amorphous In-Ga oxide (In:Ga = 1:2), In atom (bonded to 6 O at 2.09 to 2.37 Å), defect-free, quenched sample 4 by r2SCAN with semicore states (remark: such values missed their lab check, which had only other elements; a learned potential made the glass) -> ¹¹⁵In quadrupolar coupling constant C_Q -321 MHz